Simulation summary

LAK on r2SCAN geometries gives a Ga atom (bonded to 4 O and 1 H; to 4 O without the defect; 1.81 Å from the defect) at an O vacancy with one H 2.1 Å away (charge -1; as H on metal; the missing O was bonded to 3 Ga; the metals nearest to the vacant site are Ga at 1.5 Å, Ga at 1.7 Å, Ga at 2.5 Å, Ga at 3.5 Å and Zn at 3.5 Å) in amorphous Ga-Zn oxide (Ga:Zn = 5:1) (remark: such values missed their lab check; a learned potential made the glass; metals trap two of the electrons) a quadrupole coupling C_Q of ⁷¹Ga of -17.6 MHz.
r2SCAN meta-GGA predicts that a Ga atom (bonded to 4 O; 3.36 Å from the defect) at an O vacancy (charge 0; the missing O was bonded to 3 Ga; nearest metals Ga at 1.4 Å, Ga at 1.8 Å, Ga at 2.2 Å, Ga at 3.4 Å and Ga at 3.4 Å) in amorphous In-Ga-O with In:Ga = 1:5 (remark: such values missed their lab check; a learned potential made the glass) has a quadrupole coupling C_Q of ⁷¹Ga of 24.7 MHz and a field-gradient asymmetry η of 0.36.